When LuBr2 (P-3m1, #164) is calculated with r2SCAN+rVV10, the density is 6.87 g/cm³, the energy above competing phases is 175 meV/atom, the cohesive energy is 4.17 eV/atom and the states at Fermi level is 0.51 per eV per atom. When LaAg2Si2 (I4/mmm) is calculated with r²SCAN, the density is 6.89 g/cm³, the energy above competing phases is -29 meV/atom and the states at Fermi level is 0.24 per eV per atom. We ran r²SCAN on Na2CaHfO4 (Cm, #8) and found that its density is 5.39 g/cm³, its energy above competing phases is 73 meV/atom and its cohesive energy is 5.61 eV/atom. We ran r²SCAN on LiH3As2O7 (C2/m, #12) and found that its density is 3.38 g/cm³, its energy above competing phases is -13 meV/atom and its cohesive energy is 4.00 eV/atom.